H₂O₂* → OOH* + H* on Ir(111) with 1.9 hfac ligands per nm² preadsorbed, 1.61 nm² cell, hfac: hexafluoroacetylacetonate by rev-vdW-DF2 (remark: this method missed its lab check on clean surfaces' barriers; an adsorbed state may be short-lived; the barrier may be far too high, as the path may not begin at the reactant's lowest pose; only an estimate, as no saddle converged; a reactant or product has no intact minimum; further bonds break past the saddle) → activation energy from the adsorbed reactant 0.66 eV
F-terminated Ge(110) with one F per top-layer Ge atom, etch step (*Ge)(*GeF)2GeF + H(g) → (*GeF)2GeHF + *Ge• (H• breaking the Ge-Ge back bond), in-plane supercell area: 1.36 nm2 by r2SCAN+rVV10 (remark: this method missed its lab check on barriers; no saddle was found; semilocal DFT tends to lower or remove radicals' barriers) → barrier height measured from the initial state of the reaction path 0.00 eV
regular As-As bond with added F near the interface of Al₂O₃ on As-terminated GaAs(001), 1.0 Å into the GaAs from its upper (001) interface with Al₂O₃, arsenic-terminated (interface 1) by r2SCAN (remark: one site in one model; the passivant doesn't stay bonded at the defect; the defect moves or rebonds away from this site; includes a wider rearrangement of the stack; not checked against measurements) → dissociation energy for release of a free F atom, defect charge q = -1 in both initial and final states 6.19 eV, F binding energy Eb (free-atom reference, EF at the GaAs VBM, positive = bound) 4.98 eV, F binding energy Eb (free-atom reference, positive if bound, EF at GaAs midgap) 5.41 eV, F binding energy Eb (free-atom reference, positive if bound, EF at the GaAs CBM) 5.83 eV
amorphous phase of InGaZnO₄ (270 K/ps quench), O atom (bonded to 2 Ga and 1 Zn; 2.05 Å from the defect) at interstitial H (charge +1; as a hydroxyl; nearest metals Zn at 2.6 Å, In at 2.6 Å, In at 2.7 Å, Zn at 2.9 Å and Ga at 3.2 Å) by r2SCAN (remark: such values missed their lab check; a learned potential made the glass; includes a lasting rearrangement of the glass; the sign means little, as η is near 1) → ¹⁷O quadrupole coupling C_Q (eQV_zz/h) 4.22 MHz, EFG asymmetry parameter η 0.91
HfZrO₄ in Pc, pair made of a C dopant on an O site and a C dopant on an O site, polar orthorhombic phase, Hf and Zr in alternate (001) planes, charge +1, spin 1/2, on the O site with 2 Hf and 2 Zr at a mean 2.19 Å and the O site with 2 Hf and 2 Zr at a mean 2.19 Å, about C1 symmetry, nucleus: Zr with 5 O at 2.04 to 2.25 Å and 2 C at 2.24 to 2.27 Å, 2.24 Å from the atom with the most spin by r2SCAN on HSE06 geometries (remark: hardly checked against measurements for such a metal; this charge is never the stable one; the orbital term is left out, and may be large; the isotropic part lacks core polarization; in a test radical the isotropic part was over 25% off the all-electron value) → ⁹¹Zr dipolar hyperfine term T (A∥ = a_iso + 2T) -9.29 MHz
amorphous In-Ga-Zn oxide (In:Ga:Zn = 5:1:6), O atom (of a hydroxyl; neighbours Zn at 1.98 Å (which has 4 O), Zn at 2.00 Å (4 O), In at 2.20 Å (5 O); H at 1.007 Å; 1.01 Å from the defect) at interstitial H (charge +1; as a hydroxyl; nearest metals Zn at 2.4 Å, Zn at 2.4 Å, In at 2.6 Å, Ga at 2.7 Å and In at 2.9 Å) by r2SCAN with a full core hole (remark: such values missed their lab check; a learned potential made the glass) → O K-edge absorption onset shift relative to the same atom without the defect 2.16 eV, O K-edge absorption centroid shift relative to the same atom without the defect 1.00 eV
parallel bilayer of CdI2-type ZnBr2 on GaSe sliding from AbbA BcA to AbbA CaB stacking, bottom-up stacking notation, uppercase anions, strained into a commensurate 1×1 cell by r2SCAN+rVV10 (remark: not checked against measurements; rough, as the fitted sliding curve is poor; the shear stress is rough) → peak interlayer shear stress (out of AbbA BcA stacking) 236 MPa
the reaction SiH2Cl2* → SiHCl2* + H* on Co/Si-terminated CoSi(100) precovered with 1.3 iPr-amd per nm², 1.56 nm² cell, iPr-amd: N,N'-diisopropylacetamidinate by r2SCAN+rVV10//rev-vdW-DF2 (remark: the same calculation in rev-vdW-DF2 missed its lab check on clean surfaces' barriers; the slab's lower magnetic state isn't used) → reverse reaction barrier with respect to separately adsorbed products 0.59 eV, TS energy vs. gas-phase reactant -1.74 eV
monoclinic HfO₂, pair made of an Y dopant on a Hf site and a Nb dopant on a Hf site, charge -1, spin 1/2, about C1 symmetry, nucleus: Hf with 7 O at 2.01 to 2.28 Å, 3.4 Å from the atom with the most spin by r2SCAN on HSE06 geometries (remark: hardly checked against measurements for such a metal; the isotropic part lacks core polarization) → isotropic hyperfine coupling constant of ¹⁷⁷Hf 4.55 MHz, ¹⁷⁷Hf dipolar HFC A_dip (A∥ = A_iso + 2A_dip) 0.48 MHz
glassy Ga₂O₃, Ga atom (bonded to 3 O and 1 H; to 4 O without the defect; 1.71 Å from the defect) at an O vacancy holding one H (charge +1; as H on metal; the missing O was bonded to 3 Ga; nearest metals Ga at 1.9 Å, Ga at 1.9 Å, Ga at 2.2 Å, Ga at 3.2 Å and Ga at 3.4 Å) by LAK on r2SCAN geometries (remark: such values missed their lab check; a learned potential made the glass) → C_Q(⁷¹Ga) 19.0 MHz
a-In-Zn-O (cation ratio In:Zn = 2:1), O atom (bonded to 2 In and 2 Zn; 2.73 Å from the defect) at interstitial H (charge +1; as a hydroxyl; nearest metals In at 2.6 Å, In at 2.7 Å, In at 2.8 Å, In at 2.9 Å and In at 3.0 Å) by HSE06 on r2SCAN geometries (remark: such values missed their lab check; a learned potential made the glass) → ¹⁷O quadrupole coupling C_Q (eQV_zz/h) -2.27 MHz
reaction Cu(hfac)2(g) + 2 Al(C2H5)3(g) → CuAl2(s) + 3/2 CF3CHCHC(CF3)O(g) + 6 C2H4(g) + 5/2 CO(g) + H2(g) + 3 HF(g), hfac: hexafluoroacetylacetonate by ωB97M-V with measured sublimation enthalpies and rev-vdW-DF2's formation energy of the solid (remark: this method missed its lab check) → 298 K reaction enthalpy 4.44 eV
dimerized silicon (100)-(2×1) with one Si–H bond per dimer atom, reaction Si-H* + SiH3(NSi2H6) → Si-NSi2H6* + SiH4 (ligand's swap with surface hydrogen), computational cell spanning 1.18 nm^2 by transition-state theory on HSE06-D3(BJ)//r2SCAN+rVV10 with a ωB97M-V cluster correction (remark: not checked against measurements) → log10(k/s⁻¹) from the adsorbed state at 300 °C -3.9, log10(k/s⁻¹) from the adsorbed state at 400 °C -1.7
Al diffusion along the Σ17 (530)[001] symmetric tilt grain boundary in bcc Mo by RPBE (remark: the same calculation in r2SCAN missed its lab check; may depend on the cell's width) → activation energy in the easiest direction minus the bulk value -1.71 eV, activation energy in the easiest direction minus the bulk value, plus the segregation energy -1.85 eV
Cl/Si₀.₅Ge₀.₅(100)-(2×1) with two Cl per dimer, one on each atom, surface Cl atom (bonded to Ge, and to Al of the adsorbate; 0.1 Å above the adsorbate-free surface's top heavy atom) beside reacted AlMe2Cl (split into CH3AlCl2 (with Cl from the slab, on Cl) and CH3 (on Si)), surface coverage 0.82 nm⁻² by r2SCAN+rVV10 (remark: one random arrangement of the alloy; other products may be lower) → bonded Cl–Ge distance 2.29 Å, bond length between surface Cl and adsorbate Al 2.37 Å
an NbOI2-type monolayer of NbOI2, at -2% strain along the halogen-bridged axis with the other axis held, relaxed from a polar start by r2SCAN+rVV10 (remark: not checked against measurements) → 2D stress along the M–O chain axis (+ = tension) -0.06 N/m, 2D stress along the halogen-bridging direction, tension positive -1.55 N/m
splitting of the Si–Si bond of the Si model cluster SiH₃-SiH₃ on reaction with the HF₂⁻ anion under aqueous conditions, adduct-free direct pathway, 1 M etchant, 6 added explicit waters by ωB97M-V/C-PCM//B3LYP-D4 (remark: this method missed its lab check) → ΔG of the reactant complex vs. separated reactants (25 °C) 35.7 kJ mol⁻¹, transition-state free energy relative to infinitely separated reactants at 25 °C (Si–F bond forms as Si–Si bond breaks, with 2 H transfers) 106.6 kJ mol⁻¹, Gibbs free energy change from the separated reactants to the product complex at 25 °C -71.8 kJ mol⁻¹
O dangling bond (backed by one Al) with Cl in place of the O near the interface of amorphous Al₂O₃ on monolayer WSe₂, at a depth of 1.2 Å in amorphous Al₂O₃ from interface 2 by r2SCAN+rVV10 (remark: one site in one model; shallow levels aren't counted; includes a wider rearrangement of the stack) → charge state of lowest formation energy for EF from Ev to Ec of monolayer WSe₂ 0.00 e
hexagonal MoP in P6̄m2, C interstitial defect, C at its preferred site, with 3 Mo and 6 P in its coordination shell by r2SCAN (remark: rough, from a coarse k-mesh) → V_rel 8.4 Å^3
α-Al₂O₃, Ta dopant on an Al site, net magnetization 1 μB (q = +1), 2 μB (q = 0) by r2SCAN (remark: this method missed its lab check) → trap level Et − Ev (+/0) 4.76 eV, trap depth Ec − Et (+/0) 2.39 eV
model 3 of the SiO₂/Si(001) interface, O atom (bonded to 2 Si at 1.61 to 1.62 Å with an angle of 155°; 4.2 Å from the defect's centre; 0.3 Å into the amorphous SiO2 from the interface) at a Si vacancy with added 4 H (charge 0; 3.4 Å into the Si from the interface) in a stack by PBEsol ΔSCF on HSE06 geometries (remark: atoms' shifts narrowly missed their lab check; one small model of the interface) → O 1s core-level shift with respect to the mean binding energy in the interior of a-SiO₂ without the defect -0.95 eV, ΔE_init(O 1s) relative to the mean binding energy inside defect-free a-SiO₂ -0.11 eV, final-state contribution to the O 1s core-level shift relative to the mean line inside defect-free amorphous SiO₂ -0.84 eV
interfacial W in the Cu(111)/Ti-TiN(111) coincidence interface (Ti-terminated TiN), one solute atom per 0.66 nm², with TiN strained -2.4% and -2.4% to fit a 4:3 surface-cell match at 30° rotation by r2SCAN (remark: this method missed its lab check; an idealized interface, with no sites tried inside the TiN; the conductor would break within itself first) → solute-induced change in the work of separation per solute atom in the Rice-Wang model, solute on the TiN side after fracture (negative = embrittling) 1.63 eV, solute-induced change in the work of separation per unit area, with the solute left on the TiN fracture surface 0.39 J/m²
SiO₂(101) (α-cristobalite, 4.9 single silanols/nm²), band of the O-H stretch of weakly hydrogen-bonded OH bonded to Si (the higher in wavenumber of 2 such; 2 modes per cell) at the reacting site after the step O-SiMe3* + AlCl3 → O-AlCl2* + SiMe3Cl (earlier: SiMe3(NMe2) binds at O-H and loses NMe2 as HNMe2), slab model with a cell area of 1.6 nm² by r2SCAN+rVV10 (remark: not checked against measurements; the product may have lower forms) → infrared band strength per cell for out-of-plane polarisation 22 km/mol
amorphous mixed oxide of indium, gallium and zinc in the atomic proportions 2:1:3, Zn atom (neighbours O at 1.92, 2.09 and 2.13 Å; H at 1.54 Å; nearest metal Zn at 3.04 Å; 1.54 Å from the defect) at an O vacancy with one H 3.6 Å away (charge -1; as H on metal; the missing O was bonded to 1 In, 2 Ga and 1 Zn; the metals nearest to the vacant site are Ga at 1.3 Å, In at 1.7 Å, Zn at 2.7 Å, Ga at 3.1 Å and Zn at 3.3 Å) by LAK on r2SCAN geometries (remark: such values missed their lab check; a learned potential made the glass; metals trap two of the electrons, and in HSE06 such forms are almost never as stable as charge +1) → ⁶⁷Zn quadrupolar coupling constant C_Q -38.5 MHz, EFG asymmetry parameter η 0.32
amorphous GeSe, reaction Ge-Se + NH3 → Ge-NH2 + H-Se of one molecule with one Ge-Se bond, at the bond with the lowest transition state found by PBE0-D3(BJ) on r2SCAN+rVV10 geometries (remark: barely checked against measurements; a learned potential made the glass; probably about 0.2 eV too low, to judge by coupled cluster on molecules) → transition-state energy above the molecule's lowest state beside the bond 1.56 eV
SiH2Cl2 adsorbed on Si-terminated CoSi2(111) precovered with 5.4 Co per nm², 1.12 nm² cell by RPBE//rev-vdW-DF2 (remark: the same calculation in rev-vdW-DF2 missed its lab check on clean surfaces; an adsorbed state may be short-lived; it may split as it lands) → energy of adsorption (negative = exothermic) -1.40 eV
La₂O₃(0001) (hexagonal, hydroxylated, 10.0 OH/nm²), O atom (in C6H17N2OZr; bonded to H and Zr, and to La of the surface; accepting an H bond from O) of the adsorbed product of the step O-Zr(NEtMe)3* + H2O → O-Zr(NEtMe)2(OH)* + HNEtMe (earlier: Zr(NEtMe)4 binds at O-H and loses NEtMe as HNEtMe), surface coverage 0.83 nm⁻² by PBEsol ΔSCF on r2SCAN+rVV10 geometries (remark: its lab check passed, but had no case like this; one of several forms of this termination; the surface is metastable, as it has a lower form; the substrate's O line converged slowly; the product may have lower forms; a little less sure, as it converged slowly) → EB(O 1s) − EB(substrate O 1s) 2.71 eV
the gas-phase oxidative addition Ru(tmm)(CO)2 + PH3 → RuH(PH2)(tmm)(CO)2, tmm: trimethylenemethane by r2SCAN-D4 on a saddle from the learned potential OrbMol-v2 (remark: not checked against measurements; DFT didn't confirm this saddle) → electronic energy of the transition state with respect to the separated reactants, triplet pathway 77.7 kJ mol⁻¹
amorphous mixed oxide of indium, gallium and zinc in the atomic proportions 1:3:2, Ga atom (bonded to 4 O; 3.57 Å from the defect) at an O vacancy holding two H (charge +2; as one H on metal and a hydroxyl; the missing O was bonded to 1 Ga and 3 Zn; nearest metals Zn at 1.8 Å, Zn at 1.9 Å, Ga at 2.2 Å, Zn at 2.9 Å and Ga at 3.3 Å) by r2SCAN (remark: such values missed their lab check; a learned potential made the glass; the sign means little, as η is near 1) → C_Q(⁷¹Ga) -19.3 MHz, EFG asymmetry parameter η 0.98
P vacancy near the HfO₂/InP(001) (In-terminated) interface, 2.0 Å into the InP from interface 2, the lower cation-terminated (001) face of InP against HfO2, at a site bonded to 4 In by TASK (remark: one site in one model; includes a wider rearrangement of the stack; the same calculation in HSE06 missed its lab check) → effective U for charge state +1 1.03 eV, effective U for charge state 0 0.18 eV, effective U for charge state -1 0.56 eV
gas-phase abstraction reaction between Ru(CH2CHCHCH2)(PhEt) and NH₂ yielding Ru(cyclo[C(CHCH₃)CHCHCHCHCH])(CH₂CHCHCH₂) plus NH₃, PhEt: ethylbenzene by ωB97X-D3(BJ) → distance between the C and H atoms of the reacting bond in the first reactant 1.10 Å, Mayer bond order (MBO) of the reactive C–H bond in the first reactant 0.94, Hirshfeld stockholder charge of the first reactant's ruthenium atom 0.32 e, partial charge on the reacting carbon atom of the first reactant (Hirshfeld) -0.07 e
diffusion of the pair of substitutional Mo and a vacancy on Ti sites along the (011) twin boundary in C54 TiSi2, with a the shortest axis and c the longest by RPBE (remark: not checked against measurements) → barrier height for diffusive migration along [011̄] 4.13 eV